Relaxed structures from a DFT study of an ordered monolayer of the phosphonic acid C12H27O3P (R-PO(OH)2 → RPO3H* + ½ H2, R = dodecyl) on bare Pd(111)

They can include metastable forms, forms that only their symmetry keeps from distorting, and reference structures, such as a clean host or a free molecule. Many lattices were held, and may come from another functional. Learned potentials proposed many of the starting structures, and made any amorphous part.

A slab (12 C, 26 H, 3 O, 1 P and 12 Pd atoms), relaxed in rev-vdW-DF2 with the first 6 atoms held:
54
Lattice="-4.1264 2.3824 0 0 -4.7647 0 0 0 48" pbc="T T F"
Pd -2.751 -3.176 1
Pd 0 -3.176 1
Pd -1.375 -0.794 1
Pd -1.375 -3.97 3.246
Pd -2.751 -1.588 3.246
Pd 0 -1.588 3.246
Pd -1.376 -2.376 5.502
Pd -2.754 -0.006 5.511
Pd -0.005 0.001 5.492
Pd -2.756 -3.163 7.75
Pd -0.001 -3.146 7.764
Pd -1.386 -0.779 7.786
O -0.158 -3.176 9.859
O -1.273 -0.748 9.953
H -2.174 -2.124 10.333
O -2.895 -2.83 10.45
P -0.23 -4.549 10.522
C -0.595 -4.306 12.273
H -1.608 0.892 12.302
H -3.577 -0.097 12.388
H -0.646 -0.535 12.754
H -2.733 -1.508 13.033
C -3.721 -1.013 12.989
H -1.046 -2.537 14.339
C -0.058 -3.033 14.4
H -3.038 1.175 14.567
H -0.225 -3.958 14.984
H -2.235 -0.245 15.243
C -3.219 0.256 15.157
H -0.585 -1.256 16.457
C -3.724 0.634 16.548
H -2.598 -2.295 16.734
H -3.903 -0.286 17.137
C -2.779 1.549 17.321
H -1.793 -3.709 17.42
H -0.163 0.032 18.605
C -3.303 -2.843 18.707
H -2.188 -1.001 18.93
H -3.489 0.999 19.288
C -2.371 -1.932 19.501
H -1.383 -2.42 19.605
H -3.902 -1.09 20.775
C -2.918 -1.587 20.885
H -1.798 0.242 21.173
H -3.119 -2.523 21.44
C -2 -0.699 21.719
H -1.018 -1.195 21.836
H -3.544 0.142 22.972
C -2.575 -0.375 23.098
H -1.412 -3.332 23.453
H -2.803 -1.318 23.626
C -1.648 0.481 23.956
H -0.694 -0.037 24.145
H -2.1 0.719 24.933

A slab (12 C, 26 H, 3 O, 1 P and 12 Pd atoms), relaxed in rev-vdW-DF2 with the first 6 atoms held:
54
Lattice="-4.1264 2.3824 0 0 -4.7647 0 0 0 48" pbc="T T F"
Pd -2.751 -3.176 1
Pd 0 -3.176 1
Pd -1.375 -0.794 1
Pd -1.375 -3.97 3.246
Pd -2.751 -1.588 3.246
Pd 0 -1.588 3.246
Pd -4.121 -2.384 5.489
Pd -1.378 -2.385 5.504
Pd -2.753 0.006 5.511
Pd -1.363 -0.776 7.743
Pd -2.719 -3.168 7.805
Pd -4.096 -0.773 7.752
O -0.082 -3.286 9.89
O -2.756 -3.051 10.017
O -1.158 -0.839 10.128
H -0.933 -1.827 10.162
P -3.997 -2.303 10.473
C -4.091 -2.115 12.268
H -2.926 -0.299 12.287
H -0.972 -4.075 12.435
H -4.087 1.644 12.727
H -2.053 -1.711 12.885
C -3.037 -1.209 12.903
H -0.286 -2.726 14.323
C -3.423 -0.842 14.338
H -2.274 0.985 14.469
H -3.566 -1.767 14.929
H -1.444 -0.435 15.114
C -2.432 0.063 15.061
H -3.885 0.933 16.403
C -2.896 0.438 16.467
H -1.761 -2.495 16.629
H -3.061 -0.484 17.057
C -1.933 -3.415 17.22
H -0.946 -3.91 17.301
H -3.417 -2.542 18.529
C -2.431 -3.038 18.614
H -1.298 -1.206 18.803
H -2.61 0.806 19.201
C -1.48 -2.129 19.386
H -0.495 -2.627 19.477
H -2.976 -1.259 20.681
C -1.995 -1.764 20.776
H -0.851 0.058 21.015
H -2.19 -2.691 21.348
C -1.049 -0.875 21.577
H -0.069 -1.381 21.674
H -2.551 -0.007 22.861
C -1.584 -0.532 22.967
H -0.396 -3.497 23.286
H -1.807 -1.468 23.508
C -0.629 0.32 23.797
H -3.802 2.174 23.965
H -1.054 0.564 24.783

A slab (12 C, 26 H, 3 O, 1 P and 12 Pd atoms), relaxed in rev-vdW-DF2 with the first 6 atoms held:
54
Lattice="-4.1264 2.3824 0 0 -4.7647 0 0 0 48" pbc="T T F"
Pd -2.751 -3.176 1
Pd 0 -3.176 1
Pd -1.375 -0.794 1
Pd -1.375 -3.97 3.246
Pd -2.751 -1.588 3.246
Pd 0 -1.588 3.246
Pd -1.387 -2.392 5.502
Pd -2.762 -0.004 5.491
Pd -0.003 0 5.509
Pd -1.387 -0.788 7.745
Pd -0.025 -3.182 7.77
Pd -2.768 1.599 7.776
O -0.077 -3.041 9.877
O -2.735 1.478 9.931
H -1.991 -1.814 10.306
O -1.736 -0.839 10.429
P -3.041 0.096 10.515
H -0.238 -1.522 12.297
C -3.399 0.327 12.27
H -2.147 -2.695 12.516
H -3.557 -0.671 12.717
H -1.379 0.565 13.032
C -2.338 1.116 13.038
C -2.767 1.407 14.477
H -3.749 1.919 14.462
H -1.59 -1.562 14.68
H -2.931 0.455 15.019
C -1.771 -2.496 15.245
H -0.794 -3.015 15.292
H -3.218 -1.643 16.606
C -2.234 -2.148 16.659
H -1.081 -0.331 16.84
H -2.404 -3.079 17.233
C -1.258 -1.257 17.42
H -0.275 -1.764 17.484
C -1.736 -0.894 18.824
H -2.72 -0.39 18.756
H -0.586 -3.839 19.007
H -1.913 -1.82 19.403
C -0.768 0.002 19.589
H -3.913 1.879 19.666
H -2.242 0.878 20.906
C -1.263 0.368 20.987
H -0.106 -2.582 21.201
H -1.454 -0.558 21.561
C -0.3 -3.511 21.771
H -3.447 -1.641 21.854
H -1.773 -2.627 23.077
C -0.807 -3.156 23.168
H -3.734 1.025 23.439
H -1.022 -4.086 23.724
C -3.957 0.084 23.967
H -3.001 -0.445 24.118
H -0.23 -2.04 24.96

A slab (24 C, 52 H, 6 O, 2 P and 28 Pd atoms), relaxed in rev-vdW-DF2 with the first 14 atoms held:
112
Lattice="-9.6282 2.3824 0 0 -4.7647 0 0 0 48" pbc="T T F"
Pd -5.502 -3.176 1
Pd -2.751 -3.176 1
Pd 0 -3.176 1
Pd -6.877 -0.794 1
Pd -4.126 -0.794 1
Pd -1.375 -0.794 1
Pd -8.253 1.589 1
Pd -1.375 -3.97 3.246
Pd -8.253 -1.588 3.246
Pd -5.502 -1.588 3.246
Pd -2.751 -1.588 3.246
Pd 0 -1.588 3.246
Pd -6.877 0.795 3.246
Pd -4.126 0.795 3.246
Pd -6.855 -2.391 5.493
Pd -1.368 -2.396 5.479
Pd -8.232 -0.012 5.468
Pd -5.485 0 5.512
Pd -2.753 -0.012 5.508
Pd -9.621 2.38 5.486
Pd -4.129 -2.38 5.552
Pd -9.564 -0.841 7.732
Pd -1.35 -0.801 7.713
Pd -8.222 1.549 7.719
Pd -5.504 -3.198 7.833
Pd -2.74 -3.18 7.757
Pd -6.86 -0.827 7.758
Pd -4.108 -0.81 7.843
O -1.324 -0.867 9.835
O -9.375 -0.554 9.83
O -4.109 -0.614 9.999
O -5.794 1.359 10.035
H -2.032 -4.184 10.204
O -2.27 -3.196 10.233
P -0.98 -2.25 10.407
H -6.311 -1.97 10.413
O -6.596 -0.994 10.496
P -5.357 0.006 10.624
H -9.202 2.203 11.751
C -0.743 -1.972 12.161
H -8.243 0.795 12.198
H -3.947 -2.753 12.354
C -5.141 0.199 12.422
C -9.178 1.334 12.435
H -1.68 -1.514 12.524
H -0.632 -2.94 12.677
H -3.017 0.553 12.671
H -5.083 -0.823 12.842
H -6.099 0.621 12.778
C -3.97 -3.706 12.914
H -8.054 -1.141 13.57
C -9.189 1.804 13.886
H -7.079 -2.517 14.082
H -0.527 -0.075 14.092
C -8.051 -2.014 14.251
C -4.046 -3.431 14.424
H -2.875 -1.614 14.36
H -9.167 0.928 14.562
H -5.011 -2.938 14.652
H -1.937 -3.055 14.761
C -2.906 -2.552 14.948
H -4.063 0.375 14.978
H -6.993 0.269 15.481
C -8.147 -1.551 15.702
H -9.12 -1.044 15.857
H -6.046 -1.13 15.993
C -7.019 -0.622 16.138
H -1.836 -0.379 16.268
H -8.167 -2.437 16.367
C -3.009 -2.193 16.433
H -3.976 -1.688 16.623
H -0.9 -1.797 16.743
C -1.868 -1.285 16.905
H -3.026 -3.116 17.044
H -5.984 -3.132 17.413
C -7.151 -0.181 17.594
H -8.124 0.332 17.732
H -5.053 0.222 17.921
C -6.025 0.736 18.061
H -0.806 -3.814 18.175
H -7.193 -1.075 18.246
C -1.975 -0.863 18.373
H -2.943 -0.351 18.537
H -9.496 1.924 18.673
C -0.838 0.055 18.826
H -2.001 -1.764 19.016
H -4.991 -1.79 19.358
C -6.167 1.165 19.521
H -7.137 1.682 19.655
H -4.067 -3.206 19.86
C -5.038 -2.69 20.001
H -9.409 -0.077 20.1
H -6.217 0.266 20.164
C -0.953 -4.272 20.288
H -1.921 -3.755 20.439
H -8.477 -1.488 20.601
C -9.447 -0.974 20.748
H -0.989 -0.402 20.938
H -3.975 -0.451 21.301
C -5.179 -2.263 21.462
H -6.148 -1.746 21.593
H -3.071 -1.875 21.852
C -4.041 -1.356 21.926
H -8.353 1.262 22.03
H -5.228 -3.161 22.104
C -9.57 -0.54 22.21
H -0.907 -2.401 22.351
H -7.458 -0.157 22.607
C -8.427 0.365 22.666
H -9.616 -1.437 22.853
H -4.171 -1.037 22.972
H -8.562 0.699 23.706

A slab (24 C, 52 H, 6 O, 2 P and 28 Pd atoms), relaxed in rev-vdW-DF2 with the first 14 atoms held:
112
Lattice="-9.6282 2.3824 0 0 -4.7647 0 0 0 48" pbc="T T F"
Pd -5.502 -3.176 1
Pd -2.751 -3.176 1
Pd 0 -3.176 1
Pd -6.877 -0.794 1
Pd -4.126 -0.794 1
Pd -1.375 -0.794 1
Pd -8.253 1.589 1
Pd -1.375 -3.97 3.246
Pd -8.253 -1.588 3.246
Pd -5.502 -1.588 3.246
Pd -2.751 -1.588 3.246
Pd 0 -1.588 3.246
Pd -6.877 0.795 3.246
Pd -4.126 0.795 3.246
Pd -9.619 -2.38 5.488
Pd -6.884 -2.386 5.53
Pd -4.126 -2.399 5.496
Pd -1.372 -2.395 5.479
Pd -8.245 0.012 5.538
Pd -5.521 -0.018 5.507
Pd -2.756 -0.013 5.47
Pd -2.725 -3.187 7.738
Pd -4.133 -0.828 7.714
Pd -1.379 -0.801 7.716
Pd -5.533 -3.197 7.755
Pd -0.02 -3.176 7.764
Pd -6.894 -0.799 7.846
Pd -8.295 1.584 7.832
O -2.539 -3.445 9.845
O -4.118 -0.746 9.833
O -6.901 -0.976 10.008
O -8.586 1.814 10.029
O -5.061 -3.177 10.233
H -4.816 -2.19 10.203
H -9.103 0.379 10.406
P -3.778 0.635 10.413
O -9.39 -0.598 10.49
P -8.152 -1.599 10.623
H -2.404 -1.456 11.761
H -1.435 -0.062 12.231
C -3.558 0.346 12.169
H -6.784 1.132 12.341
C -7.955 -1.807 12.423
C -2.379 -0.592 12.451
H -4.506 -0.102 12.519
H -3.443 -3.453 12.691
H -5.837 -2.192 12.69
H -8.922 -2.222 12.763
C -6.799 -2.688 12.915
H -7.889 -0.791 12.856
H -1.274 -2.893 13.584
C -2.41 -1.074 13.899
H -3.38 -1.579 14.087
H -0.304 -1.519 14.112
C -1.276 -2.024 14.27
C -6.898 -2.984 14.42
H -5.731 -0.039 14.357
H -2.397 -0.203 14.582
H -7.866 1.285 14.628
H -4.793 -3.367 14.774
C -5.765 0.896 14.95
H -6.922 -2.032 14.986
H -0.235 -4.318 15.497
C -1.384 -2.494 15.718
H -2.36 -2.999 15.864
H -8.914 -0.541 16.018
C -0.262 -3.429 16.157
H -4.712 -1.289 16.272
H -1.406 -1.611 16.387
C -5.88 0.529 16.433
H -6.85 0.026 16.614
H -3.773 0.127 16.751
C -4.744 -0.383 16.91
H -5.9 1.45 17.047
H -8.872 1.453 17.424
C -0.403 -3.875 17.611
H -1.38 -4.381 17.743
H -7.937 -1.91 17.95
C -8.913 -2.42 18.079
H -3.689 -2.621 18.188
H -0.44 -2.983 18.267
C -4.858 -0.805 18.377
H -5.827 -1.317 18.538
H -2.753 -1.211 18.69
C -3.724 -1.724 18.838
H -4.886 0.095 19.021
H -7.898 0.094 19.369
C -9.07 1.906 19.534
H -0.416 -0.989 19.655
H -6.976 1.502 19.898
C -7.951 0.988 20.02
H -2.671 -3.972 20.126
H -9.122 -1.964 20.184
C -3.848 -2.159 20.3
H -4.816 -2.677 20.446
H -1.746 -2.558 20.634
C -2.716 -3.074 20.773
H -3.889 -1.263 20.948
H -6.912 -1.266 21.319
C -8.116 0.548 21.475
H -9.088 0.033 21.585
H -6.018 0.153 21.903
C -6.989 -0.366 21.952
H -1.618 -0.531 22.077
H -8.173 1.441 22.124
C -2.856 -3.504 22.234
H -3.818 0.732 22.364
H -0.748 -3.866 22.668
C -1.712 0.367 22.71
H -2.918 -2.605 22.874
H -7.141 -0.694 22.991
H -1.863 0.033 23.748

A slab (24 C, 52 H, 6 O, 2 P and 28 Pd atoms), relaxed in rev-vdW-DF2 with the first 14 atoms held:
112
Lattice="-9.6282 2.3824 0 0 -4.7647 0 0 0 48" pbc="T T F"
Pd -5.502 -3.176 1
Pd -2.751 -3.176 1
Pd 0 -3.176 1
Pd -6.877 -0.794 1
Pd -4.126 -0.794 1
Pd -1.375 -0.794 1
Pd -8.253 1.589 1
Pd -1.375 -3.97 3.246
Pd -8.253 -1.588 3.246
Pd -5.502 -1.588 3.246
Pd -2.751 -1.588 3.246
Pd 0 -1.588 3.246
Pd -6.877 0.795 3.246
Pd -4.126 0.795 3.246
Pd -6.875 -2.39 5.469
Pd -4.109 -2.381 5.489
Pd -1.371 -2.391 5.514
Pd -8.255 -0.004 5.486
Pd -5.49 -0.01 5.474
Pd -9.617 2.379 5.528
Pd -2.752 0.002 5.551
Pd -5.494 -3.177 7.705
Pd -6.865 -0.798 7.718
Pd -2.744 -3.185 7.812
Pd -9.618 -0.806 7.784
Pd -4.143 -0.792 7.799
Pd -1.369 -0.804 7.778
Pd -8.21 1.59 7.766
O -7.835 1.291 9.847
O -2.773 -2.928 9.897
O -4.581 -1.037 9.912
O -9.504 -0.692 9.927
H -0.375 -4.511 10.385
O -0.647 -0.719 10.541
P -9.04 0.645 10.536
P -3.932 -2.248 10.631
H -4.879 0.516 10.566
O -5.036 -3.342 10.987
H -7.513 -1.494 11.812
H -2.58 -0.848 11.915
C -3.353 -1.584 12.201
H -6.553 -0.109 12.34
C -8.676 0.3 12.268
C -7.498 -0.65 12.526
H -4.194 -1.019 12.64
H -2.027 -3.224 12.703
H -9.61 -0.132 12.672
H -8.526 1.264 12.784
C -2.79 -2.595 13.201
H -3.586 -3.286 13.533
H -6.252 -2.883 13.65
C -7.546 -1.17 13.966
H -1.422 -1.152 14.05
H -8.486 -1.741 14.108
H -5.431 -1.464 14.304
C -6.366 -2.051 14.372
C -2.176 -1.882 14.408
H -7.616 -0.313 14.665
H -0.766 -3.443 14.914
H -2.956 -1.275 14.91
C -1.524 -2.818 15.423
H -5.202 0.455 15.525
H -2.277 -3.527 15.818
C -6.504 -2.6 15.792
H -7.441 1.577 15.872
H -4.394 -2.87 16.157
H -0.122 -1.353 16.174
C -5.324 1.3 16.231
H -6.619 -1.756 16.5
C -0.869 -2.065 16.58
H -1.63 -1.44 17.089
H -9.043 -1.2 17.106
H -4.152 -0.945 17.414
C -0.195 -2.974 17.606
H -6.395 0.165 17.728
C -5.465 0.761 17.653
H -0.936 -3.7 17.997
H -3.349 0.502 18.038
C -4.282 -0.092 18.11
H -5.595 -3.155 18.354
H -8.457 0.896 18.386
C -9.204 0.177 18.773
H -3.082 -2.294 19.334
H -0.357 -1.591 19.259
H -7.798 -1.374 19.337
C -4.441 -0.617 19.536
H -5.363 -1.226 19.599
C -8.554 -0.724 19.822
C -3.255 -1.445 20.026
H -2.337 -0.828 19.98
H -9.318 -1.413 20.233
H -4.596 0.236 20.224
H -7.089 0.685 20.561
C -7.902 0.051 20.966
H -2.075 -3.669 21.268
C -3.436 -1.974 21.449
H -8.639 0.753 21.403
H -4.361 -2.579 21.492
H -6.657 -1.592 21.625
C -2.252 -2.809 21.936
H -1.325 -2.212 21.956
H -3.601 -1.121 22.133
C -7.351 -0.852 22.068
H -8.182 -1.442 22.502
H -5.791 0.476 22.753
H -2.42 -3.201 22.951
C -6.635 -0.094 23.185
H -7.32 0.661 23.612
H -5.408 -1.754 23.898
C -6.121 -1.013 24.294
H -6.95 -1.572 24.758
H -5.613 -0.446 25.089

A slab (24 C, 52 H, 6 O, 2 P and 28 Pd atoms), relaxed in rev-vdW-DF2 with the first 14 atoms held:
112
Lattice="-9.6282 2.3824 0 0 -4.7647 0 0 0 48" pbc="T T F"
Pd -5.502 -3.176 1
Pd -2.751 -3.176 1
Pd 0 -3.176 1
Pd -6.877 -0.794 1
Pd -4.126 -0.794 1
Pd -1.375 -0.794 1
Pd -8.253 1.589 1
Pd -1.375 -3.97 3.246
Pd -8.253 -1.588 3.246
Pd -5.502 -1.588 3.246
Pd -2.751 -1.588 3.246
Pd 0 -1.588 3.246
Pd -6.877 0.795 3.246
Pd -4.126 0.795 3.246
Pd -6.87 -2.37 5.539
Pd -4.147 -2.401 5.507
Pd -1.382 -2.395 5.469
Pd -8.244 0.001 5.488
Pd -5.51 -0.003 5.531
Pd -2.752 -0.017 5.497
Pd -9.626 2.37 5.478
Pd -2.76 -3.212 7.714
Pd -0.006 -3.187 7.716
Pd -1.351 -0.806 7.738
Pd -5.522 -3.183 7.848
Pd -6.922 -0.801 7.837
Pd -4.159 -0.816 7.756
Pd -8.274 1.586 7.763
O -2.74 -3.132 9.831
O -1.153 -1.07 9.843
O -5.528 -3.357 10.008
O -7.217 -0.564 10.034
H -3.425 0.188 10.212
O -3.672 -0.798 10.253
H -7.724 -2.001 10.424
P -2.39 -1.755 10.416
O -8.011 1.788 10.518
P -6.774 0.784 10.632
H -1.008 -3.86 11.734
H -0.031 -2.472 12.202
C -2.155 -2.059 12.166
H -5.401 -1.265 12.328
C -0.974 -3.001 12.429
C -6.56 0.567 12.429
H -3.099 -2.511 12.521
H -2.035 -1.099 12.697
H -4.443 0.166 12.682
H -7.527 0.158 12.777
C -5.408 -0.324 12.908
H -6.483 1.581 12.865
H -9.498 1.835 13.543
C -0.994 -3.489 13.874
H -1.965 -3.989 14.07
H -8.516 -1.564 14.067
C -9.491 -2.064 14.232
H -4.351 -2.459 14.326
C -5.498 -0.629 14.411
H -0.97 -2.622 14.561
H -6.469 -1.117 14.624
H -3.394 -1.034 14.737
C -4.368 -1.526 14.923
H -5.509 0.318 14.985
H -8.451 0.4 15.449
C -9.589 2.228 15.679
H -0.938 -0.656 15.831
H -7.491 1.789 15.961
C -8.468 1.289 16.109
H -3.309 -3.718 16.222
H -9.604 -1.655 16.35
C -4.467 -1.897 16.404
H -5.437 -2.396 16.596
H -2.36 -2.308 16.697
C -3.331 -2.815 16.864
H -4.475 -0.978 17.022
H -7.447 -0.976 17.375
C -8.601 0.846 17.563
H -9.578 0.341 17.702
H -6.506 0.426 17.888
C -7.481 -0.081 18.027
H -2.269 -0.294 18.122
H -8.634 1.739 18.217
C -3.432 -3.242 18.329
H -4.401 1.013 18.496
H -1.325 -3.655 18.623
C -2.297 -4.166 18.776
H -3.452 -2.344 18.976
H -6.459 -2.328 19.319
C -7.629 -0.513 19.484
H -8.603 -1.023 19.614
H -5.534 -0.916 19.833
H -1.238 -1.653 20.049
C -6.507 -1.429 19.965
H -7.675 0.385 20.13
C -2.413 0.159 20.236
H -3.382 -0.357 20.385
H -0.31 -0.242 20.558
C -1.28 -0.757 20.699
H -2.45 -3.711 20.887
H -5.448 1.094 21.264
C -6.659 -1.862 21.424
H -7.629 -2.379 21.545
H -4.555 -2.248 21.839
C -5.525 -2.77 21.895
H -0.183 -2.989 21.993
H -6.713 -0.965 22.068
C -1.413 -1.193 22.159
H -2.376 -1.722 22.292
C -0.267 -2.09 22.626
H -8.93 0.822 22.573
H -1.471 -0.296 22.803
H -5.668 -3.098 22.937
H -0.408 -2.423 23.666

A slab (12 C, 26 H, 3 O, 1 P and 16 Pd atoms), relaxed in rev-vdW-DF2 with the first 8 atoms held:
58
Lattice="-5.5019 0 0 0 -4.7647 0 0 0 48" pbc="T T F"
Pd -2.751 -3.176 1
Pd 0 -3.176 1
Pd -4.126 -0.794 1
Pd -1.375 -0.794 1
Pd -4.126 -3.97 3.246
Pd -1.375 -3.97 3.246
Pd -2.751 -1.588 3.246
Pd 0 -1.588 3.246
Pd -4.135 -2.397 5.53
Pd -1.37 -2.413 5.489
Pd -5.493 -0.021 5.501
Pd -2.746 -0.028 5.479
Pd -2.73 -3.235 7.738
Pd -1.364 -0.845 7.736
Pd -0.003 -3.226 7.795
Pd -4.085 -0.867 7.784
O -3.876 -0.518 9.852
O -0.143 -3.371 9.952
H -0.52 -1.911 10.474
P -5.079 -4.667 10.575
O -0.771 -0.948 10.693
H -3.533 -2.429 11.653
H -2.478 -3.807 11.954
C -4.576 -4.251 12.254
C -3.38 -3.291 12.33
H -5.466 -3.81 12.738
H -4.363 -0.429 12.788
H -2.113 -0.976 13.267
H -1.059 -2.326 13.651
C -3.171 -2.804 13.766
C -2.003 -1.835 13.954
H -4.102 -2.313 14.114
H -3.037 -3.676 14.435
H -0.787 -4.293 14.959
C -1.881 -1.346 15.398
H -5.263 -0.906 15.365
C -0.706 -0.398 15.639
H -2.823 -0.84 15.689
H -1.793 -2.217 16.076
H -4.984 -2.873 16.641
C -0.614 -4.668 17.082
H -3.99 -4.26 17.091
H -1.555 -4.148 17.348
C -4.933 -3.733 17.337
H -0.55 -0.771 17.766
H -3.69 -1.451 18.355
C -4.866 -3.222 18.776
H -2.734 -2.858 18.825
H -0.3 -2.68 19.012
C -3.67 -2.311 19.052
H -4.837 -4.084 19.47
H -2.342 -0.072 20.073
C -3.615 -1.797 20.492
H -1.46 -1.505 20.645
H -4.537 -1.226 20.709
C -2.39 -0.926 20.769
H -3.623 -2.659 21.185
H -2.398 -0.525 21.795

A slab (12 C, 26 H, 3 O, 1 P and 16 Pd atoms), relaxed in rev-vdW-DF2 with the first 8 atoms held:
58
Lattice="-5.5019 0 0 0 -4.7647 0 0 0 48" pbc="T T F"
Pd -2.751 -3.176 1
Pd 0 -3.176 1
Pd -4.126 -0.794 1
Pd -1.375 -0.794 1
Pd -4.126 -3.97 3.246
Pd -1.375 -3.97 3.246
Pd -2.751 -1.588 3.246
Pd 0 -1.588 3.246
Pd -4.129 -2.409 5.487
Pd -1.386 -2.405 5.497
Pd -2.744 -0.009 5.534
Pd -0.003 -0.026 5.48
Pd -0.016 -3.22 7.738
Pd -4.155 -0.84 7.736
Pd -2.803 -3.232 7.82
Pd -1.391 -0.833 7.763
O -2.913 -2.903 9.944
O -1.133 -1.005 9.887
H -0.728 -4.33 10.324
O -0.434 -3.362 10.471
P -1.635 -2.315 10.539
H -0.012 -0.748 12.198
C -1.851 -1.899 12.286
H -2.613 -1.098 12.32
H -2.267 -2.773 12.818
C -0.52 -1.431 12.903
H -5.35 -2.301 13.014
H -4.343 -4.359 13.952
H -1.36 -4.615 14.122
C -0.666 -0.707 14.241
C -4.817 -0.2 14.751
H -4.142 -1.063 14.917
H -1.131 -1.374 14.993
H -3.039 -3.074 15.683
H -0.058 -3.258 15.856
C -4.897 -4.129 16.027
C -3.528 -3.64 16.502
H -2.873 -4.513 16.696
H -5.377 -4.72 16.831
H -1.716 -1.733 17.416
H -4.235 -1.885 17.554
C -3.59 -2.763 17.752
C -2.218 -2.29 18.233
H -1.576 -3.168 18.436
H -4.09 -3.324 18.567
H -0.416 -0.361 19.158
H -2.927 -0.53 19.275
C -2.284 -1.408 19.48
C -0.914 -0.935 19.965
H -0.266 -1.814 20.15
H -2.788 -1.965 20.295
H -4.591 -3.787 20.928
H -1.622 -3.964 21.043
C -0.976 -0.078 21.23
C -5.1 -4.381 21.705
H -4.451 -0.477 21.936
H -1.472 -0.655 22.033
H -5.169 -3.758 22.611

A slab (12 C, 26 H, 3 O, 1 P and 16 Pd atoms), relaxed in rev-vdW-DF2 with the first 8 atoms held:
58
Lattice="-5.5019 0 0 0 -4.7647 0 0 0 48" pbc="T T F"
Pd -2.751 -3.176 1
Pd 0 -3.176 1
Pd -4.126 -0.794 1
Pd -1.375 -0.794 1
Pd -4.126 -3.97 3.246
Pd -1.375 -3.97 3.246
Pd -2.751 -1.588 3.246
Pd 0 -1.588 3.246
Pd -4.119 -2.393 5.528
Pd -1.381 -2.41 5.489
Pd -2.763 -0.019 5.5
Pd -0.003 -0.02 5.482
Pd -0.024 -3.212 7.744
Pd -1.39 -0.829 7.73
Pd -2.745 -3.21 7.789
Pd -4.164 -0.842 7.792
O -2.551 -3.502 9.876
O -4.306 -0.669 9.936
H -4.707 -2.133 10.458
P -3.761 -4.134 10.572
O -4.966 -3.095 10.67
H -2.055 -1.477 11.658
H -1.171 -0.04 12.183
C -3.316 -4.56 12.264
C -2.057 -0.661 12.406
H -4.198 -0.318 12.675
H -3.21 -3.62 12.833
H -0.385 -2.643 13.326
C -1.971 -1.247 13.819
H -2.807 -1.959 13.963
C -0.65 -1.942 14.142
H -5.345 -1.184 14.173
H -2.145 -0.444 14.56
H -4.409 -3.861 15.075
H -1.418 -3.506 15.427
C -0.68 -2.684 15.48
C -4.822 -3.245 15.899
H -4.11 -2.408 16.039
H -1.051 -2.002 16.27
H -3.03 -0.392 16.804
H -0.046 -0.185 17.015
C -4.875 -4.086 17.173
C -3.502 -4.584 17.627
H -2.839 -3.717 17.81
H -5.337 -3.492 17.987
H -1.685 -1.728 18.552
H -4.2 -1.573 18.686
C -3.558 -0.692 18.881
C -2.184 -1.158 19.361
H -1.541 -0.276 19.548
H -4.058 -0.132 19.695
H -0.329 -3.036 20.324
H -2.869 -2.908 20.431
C -2.238 -2.02 20.624
C -0.855 -2.46 21.104
H -0.224 -1.589 21.348
H -2.748 -1.454 21.426
H -0.917 -3.094 22.002
